Calculated properties

formula; space group; case; functional; theoretical VBM–CBM gap [eV]; observed
rock-salt barium monosulfide; Fm-3m; +1.5% equibiaxial strain in (111); DFT (PBE); 2.33; unstrained BaS (Fm-3m): band gap 3.78 eV
tetragonal ScGaAl2N4; P-42m; -; GW (G₀W₀@PBE); 4.20; -
half-Heusler LuNiSb; F-43m; -; HSE06 hybrid DFT; 0.38; -
IrO2; P42/mnm; +2.4% biaxial strain in the (001) plane, other dimensions held; DFT-LDA; 0.00; unstrained IrO2 (rutile, P42/mnm): band gap 0 eV (metallic, no gap)
AlBN2; R3m; -; HSE06@PBE; 4.47; -
rhombohedral lithium nitrate (LiNO3); R-3c; +2.4% equibiaxial strain in (0001); HSE06@PBE; 5.26; -
cubic barium difluoride; -; P = 6 GPa; HSE06@PBE; 9.26; BaF2 (Fm-3m) at ambient pressure: band gap 10.5 eV
cubic ScNi2Sn; Fm-3m; using the ScNi2Ga cell parameters; DFT (PBEsol); 0.00; -